ZnCd$_{3}$S$_{3}$Te [R3m, #160]
functional: HSE06 hybrid DFT
calculated VBM–CBM gap: 1.72 eV

TlBa$_{2}$RbI$_{6}$ [R3, #146]
functional: optB86b-vdW
remark: doubtful: it includes the strain energy of another functional's geometry
enthalpy of formation: -1.78 eV atom⁻¹